Computed values

compound & system & method & remark & decadic logarithm of the barrier-crossing rate constant in s⁻¹ from the adsorbed state at 25 °C & decadic logarithm of the barrier-crossing rate constant in s⁻¹ from the adsorbed state at 250 °C & decadic logarithm of the barrier-crossing rate constant in s⁻¹ from the adsorbed state at 600 °C \\
\hline
α-cristobalite SiO2(101) with 4.9 single silanols per nm² & etch step (*O)3Si(CH3) + HCl(g) → (*O)3SiCl + CH4(g) (HCl replacing CH3), 1.63 nm² cell & transition-state theory on HSE06-D3(BJ)//r²SCAN+rVV10 with a ωB97M-V cluster correction & r2SCAN+rVV10 missed its lab check on barriers & -25.1 & -9.0 & -0.4 \\